Simulation summary

- pristine TiN(100), reaction Hf(OiPr)4 → C12H27HfO4* + H* (by C-H scission, with the H going to the surface's N; Hf(OiPr)4 = tetraisopropoxohafnium), lateral cell area 1.78 nm², under 10 Pa of gas: transition-state theory on rev-vdW-DF2//r2SCAN+rVV10 (remark: this method missed its lab check on sticking probabilities; the product can fall back, so it assumes a further step that takes 1 s) log10(r_net / s⁻¹) per site at 150 °C, competing reactions neglected -13.4, log10(r_net / s⁻¹) per site at 250 °C, competing reactions neglected -10.9, log10(r_net / s⁻¹) per site at 350 °C, competing reactions neglected -9.3, log10(r_net / s⁻¹) per site at 450 °C, competing reactions neglected -8.0
- cuprostibite (dicopper antimonide), (111) single crystal, transport along [1-10], fully diffuse surface scattering (p = 0): r2SCAN + a Boltzmann size-effect model (remark: not checked against measurements; its bulk resistivity comes from a calculation that missed its lab check) line resistivity at 295 K (5 nm CD, aspect ratio 1) 28.1 μΩ cm, line resistivity at 295 K (10 nm CD, aspect ratio 1) 18.2 μΩ cm, line resistivity at 295 K (20 nm CD, aspect ratio 1) 13.2 μΩ cm
- monoclinic hafnia, Lu dopant on a Hf site adjacent to a Si dopant on a Hf site, charge -1, C1 symmetry, local vibrational mode: the 2nd highest of 2, mainly a stretch of O-Si: r²SCAN (remark: its lab check passed, but had no case like this; may lie within the host's longitudinal optical band) ²⁸Si→³⁰Si isotope shift of the harmonic frequency for the defect's Si atom -6.5 1/cm, ¹⁶O → ¹⁸O isotope shift of the harmonic frequency for an O atom 1.66 Å from the defect Si atom -23.0 1/cm
- gas-phase SiF⁺ production via e⁻ + Si(SiH3)F → SiF⁺ + SiH3 + 2e⁻: r2SCAN-D4//ωB97X-D3(BJ) (remark: not checked against measurements) thermodynamic threshold energy at 0 K 9.80 eV
- amorphous indium gallium zinc oxide with an atomic ratio of In:Ga:Zn = 3:1:2, O atom (neighbours In at 2.08 Å (which has 6 O), In at 2.14 Å (5 O), In at 2.15 Å (5 O), In at 2.63 Å (5 O); 2.65 Å from the defect) at an O vacancy (charge 0; the missing O was bonded to 3 In; nearest metals In at 1.8 Å, In at 1.8 Å, In at 2.1 Å, Ga at 3.6 Å and Zn at 3.7 Å): r2SCAN with half a core hole (remark: such values missed their lab check; a learned potential made the glass) O K-edge XAS onset shift vs. the same atom in the defect-free structure -0.46 eV, centre-of-gravity shift of the O K-edge absorption spectrum with respect to the same atom in the defect-free cell -0.19 eV
- diamond cubic silicon (No. 227), substitutional Ge atom adjacent to a Si self-interstitial, charge state 0, Cs symmetry: RPBE at r2SCAN's lattice shortest Si–Si bond length at the defect (64-site supercell, single k-point) 2.316 Å
- the (41-53) twin boundary in WC-type MoP: LAK + Landauer transport (remark: the same calculation in r2SCAN missed its lab check on pure metals' clean boundaries) areal resistance 2.55 fΩ m², 1 − T̄ (T̄ = mean electron transmission probability) 61.9 %, Landauer–Büttiker conductance per unit area 0.2426 ×10¹⁵ S/m²
- O2 adsorbed on Ru/Si-terminated CsCl-type RuSi(110) precovered with 13.4 O per nm², A = 0.97 nm²: r2SCAN+rVV10//rev-vdW-DF2 (remark: the same calculation in rev-vdW-DF2 missed its lab check on clean surfaces; the surface itself rearranges; the layer rearranges into a higher form than its reference, and a lower one may exist; an adsorbed state may be short-lived; it may split as it lands; the layer has a lower arrangement that the search missed; may include a further rebuilding of the surface) adsorbate binding energy (negative = attractive) -2.35 eV
- bare W(110), ordered monolayer of the phosphonic acid C2H7O3P (R-PO(OH)2 → RPO3H* + ½ H2, R = ethyl), 4.04 molecules per nm², 2 per cell: optB88-vdW on rev-vdW-DF2 geometries (remark: not checked against measurements) SAM formation energy per molecule vs the unfunctionalized surface and gas-phase precursor (negative if exothermic) -2.95 eV
- gas-phase reaction SiFI3 → SiFI + I2: transition-state theory on r2SCAN-D4//PBE0-D3(BJ) with Lindemann falloff (remark: the same calculation in ωB97M-V missed its lab check on main-group rates; the saddle lies below the separated products) base-10 logarithm of the reaction rate constant in s⁻¹ at 300 °C in N2 at 100 Pa -12.1
- α-quartz SiO2 (P3221), As on Si's site next to interstitial O, charge +1: r²SCAN (remark: such values missed their lab check; the frozen core may make Si's shifts 10 to 20% too large) Si 2p binding energy shift relative to defect-free bulk in the initial-state approximation (single atom 3.0 Å from the defect centre) 0.94 eV, Si 2p binding energy shift relative to defect-free bulk in the initial-state approximation (single atom 3.2 Å from the defect centre) 1.19 eV, Si 2p binding energy shift relative to defect-free bulk in the initial-state approximation (single atom 3.3 Å from the defect centre) 1.27 eV, Si 2p binding energy shift relative to defect-free bulk in the initial-state approximation (single atom 3.5 Å from the defect centre) 1.28 eV
- C (Fd-3m), Zr on C's site, neutral, 1e20 defects/cm³, 300 K, relaxation-time approximation: HSE06 (partly with r2SCAN force constants) + T-matrix and Boltzmann transport (remark: the same calculation in r2SCAN missed its lab check; from a small supercell, whose images affect the defect strongly) phonon frequency at 50% cumulative lattice thermal conductivity 9.5 THz, phonon MFP at 50% thermal conductivity accumulation 200 nm
- chlorinated rutile TiO2(110) (2.6 terminal Cl/nm², 2.6 bridging Cl/nm²), etch step *TiCl2 + HCl(g) → *TiCl2-Cl + H (on 1 O) (HCl splitting its H-Cl bond), Ti–O = 1.83/1.84/1.96/2.01 Å and Ti–Cl = 2.47/2.50 Å for one Ti of the site before the step, 1.15 nm² supercell: rev-vdW-DF2//r2SCAN+rVV10 (remark: not checked against measurements; a higher saddle may lie on the way; includes the strain of a crowded layer; other bonds change too; sensitive to the slab's thickness; the product isn't quite the equation's; the saddle covers only a later part of the step; the saddle covers only part of the step) Ea,rev 0.75 eV
- the aqueous conversion of [Co(C3H4N2)(OH)(H2O)4]⁺ (octahedral, quartet, ligand bound by 1 ring N, protonated at ring N) to [Co(C3H3N2)(H2O)5]⁺ (octahedral, quartet, ligand bound by 1 ring N), balanced by liquid water; ligand, in any protonation state: pyrazole: ωB97M-V/SMD//B3LYP-D4 with no outer waters (remark: not checked against measurements) standard free energy change ΔG° at 25 °C 8.1 kJ/mol
- hexagonal cadmium selenide, Ru in an interstitial position: DD-RSH-CAM d_min(Ru–Se), q = +3 2.55 Å, d_min(Ru–Se), q = +2 2.69 Å, d_min(Ru–Se), q = +1 2.88 Å
- nitrogen–tungsten neutral-atom pair in isolation, classical trajectories on the repulsive branch of the lowest potential curve found, at the stated c.m. energy: scalar-relativistic PBE0 (remark: not checked against measurements) momentum transfer cross-section σmt at a collision energy of 100 eV 2.63 Å², momentum transfer cross-section σmt at a collision energy of 300 eV 1.66 Å², momentum transfer cross-section σmt at a collision energy of 1000 eV 0.856 Å², momentum transfer cross-section σmt at a collision energy of 3000 eV 0.409 Å²
- gas-phase dissociative electron attachment e⁻ + TiF(NMe2) → Ti(NMe2) + F⁻: ωB97M-V//ωB97X-D3(BJ) (remark: not checked against measurements; a ground state's spin is unsure) thermodynamic threshold energy at 0 K 3.17 eV
- clean NiSi(010) surface (indexed in Pnma with b as the shortest axis), N atom (bonded to O and Co, and to Si and Ni of the surface) of intact adsorbed Co(CO)3(NO), θ = 0.89 nm⁻²: r2SCAN on r2SCAN+rVV10 geometries (remark: the thin slab distorts; the surface is metastable, as it has a lower form; partly dissociated, with a bond stretched by over 18%; a bond of the surface opens) net Bader charge of the nitrogen atom in the ground state -0.94 e, atoms-in-molecules (AIM) charge on N with the core vacancy present and its charge counted -0.90 e, Bader electrons gained by the adsorbate upon core-hole creation (overestimates the charge transfer) 0.80
- HfZrO4 (HZO) (No. 7), Al dopant on a Hf site, polar orthorhombic phase, Hf and Zr in alternate (001) planes, charge 0, spin 1/2, about C1 symmetry, nucleus: O with 1 Al at 1.97 Å, 1 Hf at 2.04 Å and 1 Zr at 2.17 Å, 2.46 Å from the atom with the most spin: PBEsol on HSE06 geometries (remark: a lower, rearranged state exists) a_iso(¹⁷O) -16.4 MHz, anisotropic part b of the ¹⁷O hyperfine interaction (A∥ = a_iso + 2b) -27.3 MHz, nuclear quadrupole coupling constant of ¹⁷O -1.92 MHz, spin density integrated over the atom's Voronoi cell 0.175 electrons
- chlorine–vanadium neutral-atom pair in isolation, Φ = V/VC, with VC the bare-nucleus Coulomb repulsion, lowest electronic state found: scalar-relativistic r2SCAN (remark: not checked against measurements; r2SCAN's free V atom has a configuration that isn't the lowest in CCSD(T)) interatomic screening function at 0.8 Å separation 0.0259, interatomic screening function at 0.9 Å separation 0.0177, interatomic screening function at 1 Å separation 0.0123, interatomic screening function at 1.1 Å separation 0.00892, interatomic screening function at 1.2 Å separation 0.00624, interatomic screening function at 1.3 Å separation 0.00417
- gaseous Zn(OMe), name: methoxozinc: binary-encounter-Bethe (BEB) theory on Hartree-Fock orbitals with an ωB97M-V threshold (remark: not checked against measurements) peak electron-impact total ionization cross section (TICS) 7.47 Å², peak position of the electron-impact ionization cross section 83 eV
- SnO2 (stannic oxide) (No. 136), glide by [110] on the (001) slip plane, glide plane in the 1.60 Å interlayer gap: r²SCAN length of the slip vector, b 6.731 Å
- low-density amorphous InGaZnO4 (4.75 g/cm³), Zn atom (neighbours O at 1.89, 1.94, 1.96 and 2.07 Å; nearest metal In at 3.05 Å; 4.71 Å from the defect) at an O vacancy (charge +1; the missing O was bonded to 2 In and 1 Ga; nearest metals Ga at 1.8 Å, In at 2.1 Å, Zn at 3.3 Å, In at 3.5 Å and In at 3.7 Å): r²SCAN (remark: not checked against measurements; a learned potential made the glass; the isotropic part lacks core polarization; this form is never the stable one in HSE06) isotropic HFCC of ⁶⁷Zn 12.3 MHz, zinc-67 principal hyperfine parameter A of smallest magnitude 11.4 MHz, ⁶⁷Zn hyperfine coupling Ayy (intermediate-magnitude principal value) 11.6 MHz, largest-magnitude ⁶⁷Zn A-tensor principal component 13.7 MHz
- CuAl2 (copper dialuminide) (No. 140), Mn dopant on a Cu site: RPBE (remark: it's magnetic in only some functionals) μ_Mn of the defect atom (local, > 0 if aligned with the cell moment) 2.26 Bohr magnetons
- cyclo[C(CC)CCHCHCH] adsorbed on Al/Ir-terminated IrAl(110): rev-vdW-DF2 (remark: this method missed its lab check) formation energy with CH4(g) and H2(g) as reference states 9.21 eV
- outward diffusion of N at the Si-terminated ZrSi2(021) surface, axes c < a < b, 1.6 N atoms/nm², from its most stable site up to 2.58 Å deep to that on the surface: r2SCAN+rVV10 on rescaled rev-vdW-DF2 geometries (remark: not checked against measurements; a host atom moved far off its site) overall activation energy (no ZPE) 0.40 eV
- gas-phase electron–Si(CF3)Cl2 collision process yielding the Si(CF3)Cl⁺ fragment ion, a neutral Cl atom and 2 free electrons: PBE0-D3(BJ)//ωB97X-D3(BJ) (remark: not checked against measurements) thermodynamic threshold energy at 0 K 12.71 eV
- tetragonal PTO, Fe dopant on a Ti site: r2SCAN with HSE06 band edges (remark: less sure for a partly filled d or f shell; the host's gap is unsure; this method missed its lab check) (−/+) thermodynamic transition level above the valence band edge 0.38 eV, (−/+) thermodynamic transition level below the conduction band edge 2.68 eV, (2−/−) thermodynamic transition level above the valence band edge 2.39 eV, (2−/−) thermodynamic transition level below the conduction band edge 0.66 eV
- solid-state BBr3, molecular solid crystallizing in P63/m, primitive cell containing 2 formula units: r2SCAN-D4//rev-vdW-DF2 (remark: the same calculation in rev-vdW-DF2 missed its lab check on differences between like compounds) magnitude of the static lattice energy (vibrations neglected) 43.9 kJ/mol, subl. enthalpy (298 K) 39.0 kJ/mol, ΔE_disp (D4 part of the static sublimation energy) 26.1 kJ/mol
- the reaction CH2C(N)CH2O* → CH2C(CH2)N* + O* on Cu(111): r2SCAN+rVV10//rev-vdW-DF2 (remark: the same calculation in rev-vdW-DF2 missed its lab check) activation barrier relative to the adsorbed reactant 1.17 eV
- amorphous indium gallium zinc oxide with an atomic ratio of In:Ga:Zn = 2:1:1, O atom (bonded to 1 In, 1 Ga and 1 Zn at 1.85 to 2.16 Å), melt-quench model no. 2, without defects: r2SCAN with semicore states (remark: such values missed their lab check; a learned potential made the glass) oxygen-17 quadrupolar coupling C_Q 4.99 MHz
- bond scission of adsorbed CCO that gives C2* and O* on cobalt (0001): harmonic transition-state theory on r2SCAN+rVV10//rev-vdW-DF2 (remark: the same calculation in rev-vdW-DF2 missed its lab check on barriers) decadic logarithm of the forward rate coefficient in s⁻¹ at 200 °C -8.5, decadic logarithm of the forward rate coefficient in s⁻¹ at 300 °C -4.9, decadic logarithm of the forward rate coefficient in s⁻¹ at 400 °C -2.4, lg(k_rev/s⁻¹) at 300 °C, site-normalised, unit coverages -5.0